Computed values

## CuAg₂SbSe₄ (I4̄2m)
r2SCAN+rVV10 results
imaginary part of the interband dielectric function at 3 eV: 8.7
imaginary part of the interband dielectric function at 5 eV: 6.3

## La2Ag (I4/mcm)
r²SCAN results
imaginary part of the interband dielectric function at 3 eV: 6.6
imaginary part of the interband dielectric function at 5 eV: 3.6

## CaLa2PdPt2Sn3 (Amm2)
r²SCAN results
imaginary part of the interband dielectric function at 3 eV: 12
imaginary part of the interband dielectric function at 5 eV: 7.7

## SnIn₂La₃ (P3̄m1)
r²SCAN results
imaginary part of the interband dielectric function at 3 eV: 11
imaginary part of the interband dielectric function at 5 eV: 6.5

## La3Ni8In (R3m)
r²SCAN results
imaginary part of the interband dielectric function at 3 eV: 17
imaginary part of the interband dielectric function at 5 eV: 9.7

## Cu₃Ni₂La₃ (Cmcm)
r²SCAN results
imaginary part of the interband dielectric function at 3 eV: 11
imaginary part of the interband dielectric function at 5 eV: 5.3

## PtZnSb (F-43m)
r²SCAN results
imaginary part of the interband dielectric function at 3 eV: 15
imaginary part of the interband dielectric function at 5 eV: 5.6

## ZrHf₂C₃ (Pnma)
r²SCAN results
imaginary part of the interband dielectric function at 0.5 eV: 28
imaginary part of the interband dielectric function at 0.75 eV: 30
imaginary part of the interband dielectric function at 1 eV: 25
imaginary part of the interband dielectric function at 1.25 eV: 20
imaginary part of the interband dielectric function at 1.5 eV: 17
imaginary part of the interband dielectric function at 2 eV: 14

## Ca3Ge2Si2 (Immm)
r²SCAN results
imaginary part of the interband dielectric function at 3 eV: 15
imaginary part of the interband dielectric function at 5 eV: 7.6

## Au₄Cu₃Ni₂ (C2/m)
r²SCAN results
imaginary part of the interband dielectric function at 3 eV: 9.5
imaginary part of the interband dielectric function at 5 eV: 5.4

## IrRh₁₄Mg (P4/mmm)
r²SCAN results
imaginary part of the interband dielectric function at 0.5 eV: 211
imaginary part of the interband dielectric function at 0.75 eV: 107
imaginary part of the interband dielectric function at 1 eV: 77
imaginary part of the interband dielectric function at 1.25 eV: 65
imaginary part of the interband dielectric function at 1.5 eV: 52
imaginary part of the interband dielectric function at 2 eV: 27

## Zn₈CuRh₂ (Immm)
r²SCAN results
imaginary part of the interband dielectric function at 3 eV: 10
imaginary part of the interband dielectric function at 5 eV: 6.8